Computed values

rhombohedral MgTeO₃·6H₂O (#146) / r2SCAN+rVV10 / average Bader volume per Mg atom: 4.7 Å3 / average Bader volume per H atom: 1.6 Å3 / average Bader volume per Te atom: 21.6 Å3 / average Bader volume per O atom: 17.4 Å3